Computed values

At the HSE06 (on a learned potential's structures, which DFT didn't relax again where its forces were small, with any size correction from that potential's own relaxations, and in HSE06's lattice) level, Ba2ZnWO6 (space group Fm-3m) (ion: H, by: interstitial, directions: 1) shows a HSE06 diffusion barrier for interstitial hydrogen along the most favourable path of 0.782 eV. According to r²SCAN, triclinic Cu8In4Al4PTe15 (space group P1, #1) has a volume per atom of 28.2 A^3/atom. At the r²SCAN+rVV10 level, trigonal LaAgZnAs2 (space group P3m1, #156) shows a volume per atom of 22.5 A^3/atom. According to r²SCAN, monoclinic Li3Fe2CrO6 (space group C2/m, #12) has a site magnetic moment (max.) of 3.90 μ_B, a spontaneous magnetization of 0.00 T and an energetic preference for ferromagnetism over the lowest-lying alternative ordering of -60 meV per magnetic atom. According to r²SCAN, a (130)-oriented surface of orthorhombic La3AgN (space group Cmcm, #63) has an E_surf of 0.68 J/m^2. According to r²SCAN+rVV10, a (0001)-oriented surface of trigonal Cs3Bi2I6Br3 (space group P-3m1, #164) has an E_surf of 0.11 J/m^2. According to r²SCAN, rhombohedral CaHgO2 (space group R-3m, #166) has a volume per atom of 17.2 A^3/atom. At the r²SCAN level, a (100)-oriented surface of orthorhombic Mg2ZnS3 (space group Cmc2_1, #36) shows an E_surf of 0.56 J/m^2.